Calculated properties

Q: What does binary-encounter-Bethe (BEB) theory on G0W0 levels//ωB97X-D3(BJ) give for gaseous V(OH)2 (name: dihydroxovanadium) (remark: not checked against measurements)?
A: The ionization rate constant Kiz for Maxwellian electrons at Te = 2 eV is 3.7e-16 m³/s, the ionization rate constant Kiz for Maxwellian electrons at Te = 3 eV is 2.4e-15 m³/s, the ionization rate constant Kiz for Maxwellian electrons at Te = 5 eV is 1.3e-14 m³/s and the ionization rate constant Kiz for Maxwellian electrons at Te = 10 eV is 6.1e-14 m³/s.

Q: What does binary-encounter-Bethe (BEB) theory on G0W0 levels//ωB97X-D3(BJ) give for gaseous PMe2(OSiMe3) (name: dimethyl(trimethylsiloxy)phosphine) (remark: not checked against measurements)?
A: The ionization rate constant Kiz for Maxwellian electrons at Te = 2 eV is 6.6e-16 m³/s, the ionization rate constant Kiz for Maxwellian electrons at Te = 3 eV is 5.1e-15 m³/s, the ionization rate constant Kiz for Maxwellian electrons at Te = 5 eV is 3.3e-14 m³/s and the ionization rate constant Kiz for Maxwellian electrons at Te = 10 eV is 1.7e-13 m³/s.

Q: What does binary-encounter-Bethe (BEB) theory on G0W0 levels//ωB97X-D3(BJ) give for gaseous Hf(MeCp)Me (name: methyl(methylcyclopentadienyl)hafnium) (remark: not checked against measurements; spin-contaminated)?
A: The ionization rate constant Kiz for Maxwellian electrons at Te = 2 eV is 3e-15 m³/s, the ionization rate constant Kiz for Maxwellian electrons at Te = 3 eV is 1.3e-14 m³/s, the ionization rate constant Kiz for Maxwellian electrons at Te = 5 eV is 5.6e-14 m³/s and the ionization rate constant Kiz for Maxwellian electrons at Te = 10 eV is 2.2e-13 m³/s.

Q: What does binary-encounter-Bethe (BEB) theory on G0W0 levels//ωB97X-D3(BJ) give for gaseous TiCl2(NEt2) (name: dichloro(diethylamido)titanium) (remark: not checked against measurements)?
A: The ionization rate constant Kiz for Maxwellian electrons at Te = 2 eV is 5.7e-16 m³/s, the ionization rate constant Kiz for Maxwellian electrons at Te = 3 eV is 4.8e-15 m³/s, the ionization rate constant Kiz for Maxwellian electrons at Te = 5 eV is 3.2e-14 m³/s and the ionization rate constant Kiz for Maxwellian electrons at Te = 10 eV is 1.7e-13 m³/s.

Task: estimate the binary-encounter-Bethe (BEB) theory on Hartree-Fock orbitals with an ωB97M-V threshold result for gaseous BO2 (name: boron dioxide) (remark: not checked against measurements).
Answer: ionization rate constant Kiz for Maxwellian electrons at Te = 2 eV 1.7e-17 m³/s and ionization rate constant Kiz for Maxwellian electrons at Te = 3 eV 2.3e-16 m³/s

Task: estimate the binary-encounter-Bethe (BEB) theory on G0W0 levels//ωB97X-D3(BJ) result for gaseous Rh(EtCp)(CO)2 (name: dicarbonyl(ethylcyclopentadienyl)rhodium) (remark: not checked against measurements).
Answer: ionization rate constant Kiz for Maxwellian electrons at Te = 2 eV 1.3e-15 m³/s, ionization rate constant Kiz for Maxwellian electrons at Te = 3 eV 7.8e-15 m³/s, ionization rate constant Kiz for Maxwellian electrons at Te = 5 eV 4.4e-14 m³/s and ionization rate constant Kiz for Maxwellian electrons at Te = 10 eV 2.1e-13 m³/s

Task: estimate the binary-encounter-Bethe (BEB) theory on G0W0 levels//ωB97X-D3(BJ) result for gaseous GeCl3(OtBu) (name: (tert-butoxy)trichlorogermane) (remark: not checked against measurements).
Answer: ionization rate constant Kiz for Maxwellian electrons at Te = 2 eV 3.5e-16 m³/s, ionization rate constant Kiz for Maxwellian electrons at Te = 3 eV 3.7e-15 m³/s, ionization rate constant Kiz for Maxwellian electrons at Te = 5 eV 2.9e-14 m³/s and ionization rate constant Kiz for Maxwellian electrons at Te = 10 eV 1.7e-13 m³/s

Task: estimate the binary-encounter-Bethe (BEB) theory on G0W0 levels//ωB97X-D3(BJ) result for gaseous CFBrI (name: bromofluoroiodomethyl radical) (remark: not checked against measurements).
Answer: ionization rate constant Kiz for Maxwellian electrons at Te = 2 eV 4.4e-16 m³/s, ionization rate constant Kiz for Maxwellian electrons at Te = 3 eV 3.3e-15 m³/s, ionization rate constant Kiz for Maxwellian electrons at Te = 5 eV 2e-14 m³/s and ionization rate constant Kiz for Maxwellian electrons at Te = 10 eV 9.4e-14 m³/s

Task: estimate the binary-encounter-Bethe (BEB) theory on G0W0 levels//ωB97X-D3(BJ) result for gaseous Zr(SiMe3)(OMe)3 (name: trimethoxo(trimethylsilyl)zirconium) (remark: not checked against measurements).
Answer: ionization rate constant Kiz for Maxwellian electrons at Te = 2 eV 1.3e-15 m³/s, ionization rate constant Kiz for Maxwellian electrons at Te = 3 eV 9e-15 m³/s, ionization rate constant Kiz for Maxwellian electrons at Te = 5 eV 5.2e-14 m³/s and ionization rate constant Kiz for Maxwellian electrons at Te = 10 eV 2.5e-13 m³/s

Task: estimate the binary-encounter-Bethe (BEB) theory on G0W0 levels//ωB97X-D3(BJ) result for gaseous TiCl3(OSiMe3) (name: trichloro(trimethylsiloxo)titanium) (remark: not checked against measurements).
Answer: ionization rate constant Kiz for Maxwellian electrons at Te = 2 eV 4.2e-16 m³/s, ionization rate constant Kiz for Maxwellian electrons at Te = 3 eV 4.4e-15 m³/s, ionization rate constant Kiz for Maxwellian electrons at Te = 5 eV 3.3e-14 m³/s and ionization rate constant Kiz for Maxwellian electrons at Te = 10 eV 1.9e-13 m³/s

Task: estimate the binary-encounter-Bethe (BEB) theory on Hartree-Fock orbitals with an ωB97M-V threshold result for gaseous Mn(O2CH)2 (name: bis(formato)manganese) (remark: not checked against measurements).
Answer: ionization rate constant Kiz for Maxwellian electrons at Te = 2 eV 9.8e-17 m³/s, ionization rate constant Kiz for Maxwellian electrons at Te = 3 eV 1e-15 m³/s and ionization rate constant Kiz for Maxwellian electrons at Te = 5 eV 8.8e-15 m³/s

Q: What does binary-encounter-Bethe (BEB) theory on G0W0 levels//ωB97X-D3(BJ) give for gaseous BiOF (name: fluorooxobismuth) (remark: not checked against measurements)?
A: The ionization rate constant Kiz for Maxwellian electrons at Te = 2 eV is 1.6e-16 m³/s, the ionization rate constant Kiz for Maxwellian electrons at Te = 3 eV is 1.4e-15 m³/s, the ionization rate constant Kiz for Maxwellian electrons at Te = 5 eV is 9.3e-15 m³/s and the ionization rate constant Kiz for Maxwellian electrons at Te = 10 eV is 4.8e-14 m³/s.